{"formula": "ZrTaC2(100) surface", "sg": "P4/nmm, no. 129", "case": "6.4-Å-thick slab", "xc": "MS1", "work function φ [eV]": 3.5}
{"formula": "Mg14NiSn", "sg": "Amm2, no. 38", "case": "neutral vacancy on the Mg sublattice (site 2 of 7), cell size N_atoms = 32", "xc": "BLYP", "density of states within about 0.4 eV of the Fermi energy [states/eV per atom]": 0.408}